Simulation summary

crystal & space group & case & functional & remark & result & experiment \\
\hline
AgNiAsCl & R3m, rhombohedral & +0.75% (0001) biaxial strain & DFT-PBEsol & - & lattice constant a 3.288 Å; lattice constant c 22.43 Å; density 6.571 g/cm³; mean distance to the nearest neighbour 2.393 Å; shortest distance from Ni to its first shell of neighbours 2.307 Å; longest distance from Ni to its first shell of neighbours 2.502 Å & - \\
EuTl16Al12 & I-43m, cubic & - & PBE+U & - & lattice constant a 11.44 Å & - \\
HfS3 & - & two-dimensional crystal & DFT-HSE06 & - & calculated smallest direct gap 2.001 eV & - \\
PbGe4Se3Te2 & R3m, rhombohedral & +2.4% (0001) biaxial strain & DFT-r2SCAN & - & lattice constant a 4.206 Å; lattice constant c 52.94 Å; density 6.079 g/cm³; mean distance to the nearest neighbour 2.803 Å; shortest distance from Ge to its first shell of neighbours 2.722 Å; longest distance from Ge to its first shell of neighbours 3.239 Å & - \\
Ga2Al3As5 & I-4m2, tetragonal & - & PBE+D4 & - & volume 22.8 Å³/atom & - \\
Cr3PdN & Pm-3m, cubic & - & DFT-r2SCAN & doubtful & volume 11.1 Å³/atom & - \\
ScBa2BiO6 & P4/mmm & P4/mmm order with 33% unlike pairs & MACE-MPA-0 (machine-learned potential) & - & volume 15.5 Å³/atom & - \\
Na2CoHfO4 & C2/m & - & DFT-PBE & - & mean distance from the Hf site to its 6 nearest neighbours 2.107 Å & - \\
In2CS & R3m, rhombohedral & - & vdW-DF2 & - & energy of formation 0.13 eV/atom & - \\
B1 InN & - & uniaxial strain ε = +1.6% along [001] & GFN1-xTB (tight binding) & - & energy relative to the unstrained cell 3.317 meV/atom; uniaxial stress, positive in tension 4.159 GPa & - \\
In2GaYN4 & Pm, monoclinic & pressurized to 6 GPa & DFT-PBEsol & - & hole mass (harmonic mean over directions) 1.746 m_e & - \\
Sn2Ge3 & Cm, monoclinic & - & DFT-r2SCAN & - & lattice constant a 14.13 Å; lattice constant b 4.272 Å; lattice constant c 10.45 Å; density 5.497 g/cm³; mean distance to the nearest neighbour 2.535 Å; β of the conventional cell 119.3 ° & - \\
CuH & P63mc, hexagonal & - & DFT-PBE & without LO-TO splitting & top optical phonon 1133 cm-1 & - \\
WRh & Pm-3m, cubic & keeping the WMo lattice & DFT (LDA) & - & calculated band gap 0.00 eV & unstrained WRh (phase not stated): band gap 0 eV (a metal, no gap) \\
Cu2InAlO4 & P-3m1, trigonal & - & DFT-PBE & doubtful & hole mass (harmonic mean over directions) 3.498 m_e & - \\
Lu6ZnSnC2 & P4/mmm, tetragonal & - & revPBE & - & density of states within about 0.2 eV of the Fermi level 0.360 states/eV per atom & - \\
In2AlSb3 & P3m1, trigonal & - & DFT-PBE & - & lattice constant a 4.595 Å; lattice constant c 22.53 Å; density 5.013 g/cm³; mean distance to the nearest neighbour 2.781 Å & - \\
MgBi & P-6m2, hexagonal & -2% (0001) biaxial strain & DFT-r2SCAN & doubtful: it relaxed to a cell whose proportions differ from the given one's by over 8% & density of states within about 0.2 eV of the Fermi level 0.532 states/eV per atom; mean Fermi velocity 9.268 10⁵ m/s; energy relative to the unstrained cell 1.750 meV/atom; mean in-plane stress, positive in tension -0.881 GPa & - \\
HfMoN2 & P-6m2 & - & MACE-MPA-0 (machine-learned potential) & - & energy of formation -0.83 eV/atom & - \\
FePtPdNi & Pmmm, orthorhombic & uniaxial strain ε = +1% along [001] & EAM (force field) & - & energy relative to the unstrained cell 0.367 meV/atom; uniaxial stress, positive in tension 0.899 GPa & - \\
Ru4GeSi3 & R3, rhombohedral & - & DFT-PBE & - & lattice constant a 6.724 Å; lattice constant c 8.348 Å; density 8.552 g/cm³; mean distance to the nearest neighbour 2.411 Å; shortest distance from Ge to its first shell of neighbours 2.441 Å; longest distance from Ge to its first shell of neighbours 2.979 Å & - \\
HfZrTi2Se8 & P3m1, trigonal & +2% (0001) biaxial strain & r2SCAN+D3(BJ) & - & volume 24.3 Å³/atom & - \\
rock-salt TaC & - & - & DFT-r2SCAN & doubtful: it includes the strain energy of another functional's geometry & energy of formation -0.72 eV/atom & formation enthalpy -34.2 kcal/mol (NaCl type, 298 K) \\
Pb2CdI6 & P3m1, trigonal & - & rev-vdW-DF2 & - & calculated smallest direct gap 2.038 eV & - \\